Simulation summary

hydroxylated α-cristobalite SiO2(101) with 4.9 single silanols per nm², reaction O-H* + VCl4 → O-VCl3* + HCl (first ligand exchange), 1.63 nm² surface cell; transition-state theory on HSE06-D3(BJ)//r2SCAN+rVV10 with a ωB97M-V cluster correction (remark: r2SCAN+rVV10 missed its lab check on barriers); log₁₀ of the rate of crossing the barrier from the gas, per free site, in s⁻¹, at p = 1 Torr and T = 100 °C: 0.6; log₁₀ of the rate of crossing the barrier from the gas, per free site, in s⁻¹, at p = 1 Torr and T = 200 °C: 0.4; log₁₀ of the rate of crossing the barrier from the gas, per free site, in s⁻¹, at p = 1 Torr and T = 300 °C: 0.4; log₁₀ of the rate of crossing the barrier from the gas, per free site, in s⁻¹, at p = 1 Torr and T = 400 °C: 0.3; log10 of the rate constant in s⁻¹ from the adsorbed state at 100 °C: 3.9; log10 of the rate constant in s⁻¹ from the adsorbed state at 200 °C: 5.7